crystal & symmetry & theory & remark & E$_{f}$ [eV atom⁻¹] \\
\hline
Rh$_{4}$GaAl$_{3}$ & P4/mmm, #123 & rev-vdW-DF2 & doubtful: it includes the strain energy of another functional's geometry & -0.91 \\